Calculations on the (001) facet of lisiguangite (BiPtCuS3) (12.5 Å thick film) with HISS yield a calculated VBM–CBM gap of 1.87 eV.
With HSE06, we obtain for tetragonal AlGaAgNaO4 (space group I-4, No. 82) a calculated VBM–CBM gap of 2.87 eV.
With HSE12, we obtain for the tetragonal intermetallic CaPd2In7 (100) surface (space group I4/mmm, No. 139) (4.6 Å thick film) a calculated VBM–CBM gap of 0.00 eV.
Calculations on a (001) film of intermetallic Co5Ni2 (~11 Å thick ({210} of the parent cubic lattice), outermost Co replaced by Ru) with HISS yield a calculated VBM–CBM gap of 0.00 eV.
With HSE12, we obtain for a sheet of trigonal PbClI (space group P3m1, No. 156) (3 layers thick) a calculated VBM–CBM gap of 3.71 eV.
Calculations on cubic K2CoF6 (potassium cobalt fluoride) (space group Fm-3m, No. 225) with PBEsol+SOC yield a calculated VBM–CBM gap of 0.00 eV.
With HISS, we obtain for monoclinic Y2O3 (yttrium oxide) (space group C2/m, No. 12) a calculated VBM–CBM gap of 6.56 eV. In experiments on Y2O3 (Ia-3), the band gap is 5.6 eV (approximate value).
Calculations on the (110) surface of AuCu (space group I41/amd) (12.0 Å film) with vdW-DF3-opt2 yield a calculated VBM–CBM gap of 0.00 eV.
With PBEsol+DMFT, we obtain for the hexagonal intermetallic FeIrGa (10-10) surface (space group P-62m, No. 189) (4.1 Å thick film) a calculated VBM–CBM gap of 0.00 eV.
With HSE06, we obtain for the tetragonal intermetallic Nb5Cr4Fe (110) surface (space group P4/mmm, No. 123) (4.3 Å thick film) a calculated VBM–CBM gap of 0.00 eV.
Calculations on tetragonal intermetallic NiRhAl4 (space group P4/mmm, No. 123) with LDA yield a calculated VBM–CBM gap of 0.00 eV.
With r2SCAN, we obtain for the tetragonal intermetallic Pd2Ni (100) surface (space group I4/mmm, No. 139) (4.1 Å thick film) a calculated VBM–CBM gap of 0.00 eV.
With HSE06, we obtain for monoclinic K2AgAuS2 (potassium silver gold sulfide) (space group C2/m, No. 12) a calculated VBM–CBM gap of 3.03 eV.
With HISS, we obtain for orthorhombic B5P2AsSb2 (space group Imm2, No. 44) a calculated VBM–CBM gap of 1.44 eV.
With HISS, we obtain for the (010) facet of orthorhombic ZnSnO3 (zinc tin oxide) (space group Pnc2, No. 30) (11.7 Å thick film) a calculated VBM–CBM gap of 3.41 eV. Measurements on ZnSnO3 (phase not stated) find a band gap of 3.5 eV (1e+20 carriers per cm³).
With HSE06, we obtain for the (100) surface of Cu2HfS3 (space group P21/m) (6.0 Å film) a calculated VBM–CBM gap of 1.74 eV.
Calculations on the tetragonal Hg2SiS4 (101) surface (space group I-42m, No. 121) (15.1 Å thick film) with HSE06 yield a calculated VBM–CBM gap of 2.46 eV.
With HSE06, we obtain for the tetragonal Zr2Mn2CGe2 (100) surface (space group I4/mmm, No. 139) (9.5 Å thick film) a calculated VBM–CBM gap of 0.00 eV.
Calculations on BaO6Br2 (space group C2/c) with HSEsol yield a calculated VBM–CBM gap of 5.93 eV.
Calculations on the monoclinic LaCN2F (110) surface (space group P2_1/m, No. 11) (9.4 Å thick film) with r2SCAN yield a calculated VBM–CBM gap of 3.33 eV.
With r2SCAN, we obtain for the (110) surface of Sc2ZnGa (space group Fm-3m) (4.7 Å film) a calculated VBM–CBM gap of 0.00 eV.
With HSEsol, we obtain for RbCuMnTeS (space group C2221) (remark: not the ground state) a calculated VBM–CBM gap of 2.00 eV.
Calculations on the (100) surface of GaAlAsSb (space group Pmm2) (6.3 Å film) with HSE06 yield a calculated VBM–CBM gap of 0.41 eV.
Calculations on Y6PdCu5 (space group Cmmm) with HSE06 yield a calculated VBM–CBM gap of 0.00 eV.